LiBaMgInSe4 [I-4] / a fit to the RPA's screening (on r2SCAN's bands) / screening wave vector: 1.16 Å⁻¹
monoclinic Bi2SbSe4 [#12] / r2SCAN+rVV10 (remark: with most of the surface rearranged) / equilibrium crystal shape (ECS) elongation: 1.15 / flatness of the minimum-surface-energy crystal shape: 1.31 / area fraction of the dominant facet family in the Wulff shape: 39 % / Wulff-averaged surface energy: 0.20 J m⁻² / formation energy ΔEf for a 5 nm crystallite: -0.200 eV/atom / sphericity of the Wulff shape: 0.85
orthorhombic calcium chromite [#62] / r2SCAN / shear modulus: 114 GPa / elastic modulus (E): 287 GPa
orthorhombic VCo2B4 (010) [#71] / RPBE (remark: on (010), C next to Co, O to B and Co) / Ea(CO2(g) dissociative adsorption, RPBE): 1.42 eV / transition-state energy ETS for dissociative adsorption of CO2 with the RPBE functional: 1.42 eV / dissociative chemisorption energy of CO2 with fragments on neighbouring sites at the RPBE level: -0.33 eV
tetragonal GaGe2Bi [#122] / HSE06 / calculated band gap: 0.00 eV
cubic Mo26Sb [#229], isolated Sb impurity / r2SCAN / dopant solution energy: 0.64 eV / enthalpy of solution of the dopant at saturation: 0.64 eV / volume change per dopant atom: 3.6 Å^3 / binding energy E_bind between a dopant atom and a vacancy: 0.69 eV
tetragonal NbGeSb [#129] / r2SCAN / Wulff-averaged surface energy: 1.26 J m⁻² / area fraction of the dominant facet family in the Wulff shape: 26 % / flatness of the minimum-surface-energy crystal shape: 1.39 / equilibrium crystal shape (ECS) elongation: 1 / sphericity of the Wulff shape: 0.93 / formation energy ΔEf for a 5 nm crystallite: -0.177 eV/atom
triclinic Na5Ir4O12 [#2] / r2SCAN / density: 7.04 g cm⁻³ / energy above the lowest-energy combination of other phases: 43 meV/atom / atomisation energy per atom: 4.45 eV/atom